Computed values

## rock-salt MgO, +3.6% (110) biaxial strain
DFT (r2SCAN) results
theoretical band gap Eg: 4.9 eV
experimental value: unstrained MgO (cubic, Fm-3m): band gap 7.5 eV

## TaWMo2Si8 (Pmmm)
DFT (r2SCAN) results
theoretical band gap Eg: 0.0 eV

## La2CoSn (R3m), -1.6% (11-20) biaxial strain
PBEsol+DMFT results
theoretical band gap Eg: 0.0 eV

## Sc3Zr (Pm-3m)
SOGGA results
theoretical band gap Eg: 0.0 eV

## K2NbAsO6 (Fm-3m)
DFT (r2SCAN) results
theoretical band gap Eg: 2.3 eV

## Ta5NbSi2 (P-4m2)
r2SCAN+D3(BJ)-ATM+SOC results
theoretical band gap Eg: 0.0 eV

## HfSi5C6 (R3), +3% (0001) biaxial strain
DFT (r2SCAN) results
theoretical band gap Eg: 1.5 eV

## In3ScO6 (R-3)
GW (G₀W₀@HSE06) results
theoretical band gap Eg: 3.9 eV

## Ga2S2Te (I41md)
WC results
theoretical band gap Eg: 2.0 eV

## Zn3NCl2I (Pm)
DD-RSH-CAM results
theoretical band gap Eg: 3.5 eV

## KNaCdTe2 (I-4m2)
hybrid DFT (HSE06) results
theoretical band gap Eg: 1.7 eV

## MgZn6O7 (Imm2)
TM results
theoretical band gap Eg: 0.8 eV

## SnGe2C (R3m), +2% biaxial strain in the (0001) plane
DFT (r2SCAN) results
theoretical band gap Eg: 0.0 eV

## AgAuI2 (C2/m)
DFT (PBEsol) results
theoretical band gap Eg: 1.9 eV

## KI2 (C2/m)
hybrid DFT (HSE06) results
theoretical band gap Eg: 2.9 eV

## Ag2Ga2SeSTe2 (C2), -0.5% (001) biaxial strain
DFT (r2SCAN) results
theoretical band gap Eg: 1.0 eV